Within r²SCAN+rVV10, LaCu2Zn2 (I4/mmm, #139) is found to have a density of states within about 0.4 eV of the Fermi level of 0.610 states/eV per atom.